When atomic O adsorbed on fluorinated monoclinic HfO2(001), with 7.6 bridging F per nm² (surface concentration 0.95E14 cm-2) is calculated with r2SCAN+rVV10 (remark: not checked against measurements; one of several forms of this termination; the surface is metastable, as it has a lower form), the adsorption energy, negative when adsorption is favourable is -2.00 eV and the ΔE_ads relative to ½ O2(g) is 0.83 eV.
We ran scalar-relativistic PBE0 on a neutral Nb atom interacting with a neutral Ta atom in vacuum (lowest-energy state found, with respect to the isolated atoms) (remark: not checked against measurements) and found that its interatomic potential at 0.35 Å is 10039.6 eV, its interatomic potential at 0.4 Å is 6882.6 eV, its interatomic potential at 0.45 Å is 4826.6 eV, its interatomic potential at 0.5 Å is 3399.8 eV, its interatomic potential at 0.6 Å is 1781.0 eV and its interatomic potential at 0.7 Å is 1009.7 eV.